Q: What does HSE06 with spin–orbit coupling give for n-type conduction in Ga2Se2S (Cc, #9)?
A: The highest power factor over relaxation time (with a coefficient of at least 100 microvolt per K, 600 K) is 5.2 ×10¹⁰ W/(m K² s) and the highest power factor over relaxation time (with a coefficient of at least 100 microvolt per K, 900 K) is 11 ×10¹⁰ W/(m K² s).